formula; case; theory; remark; energy of the oxygen-poor interface relative to the stoichiometric one (uncorrected, chemical potential set by O₂ at 0 K) [eV per O removed]
MFM capacitor at V = 0 (film: Pca21 Hf₀.₅Zr₀.₅O₂ (001), both electrodes: Mo (110)); 8 cation planes thick, ordered alloy, bcc Mo strained to fit the film, abrupt single-domain model, polarization counted from cubic fluorite, with 1/2 O removed for each outermost cation at its top interface, polarized away from the top interface; r2SCAN+rVV10; "not checked against measurements; includes any change in the interface's reconstruction"; 4.52